formula, symmetry, method, strongest infrared line [cm-1], strongest infrared line's intensity [km/mol], total infrared intensity [km/mol], highest polar longitudinal frequency [cm-1]
LiOH, P4/nmm, r²SCAN+rVV10 and r²SCAN, 345, 477, 1015, 3839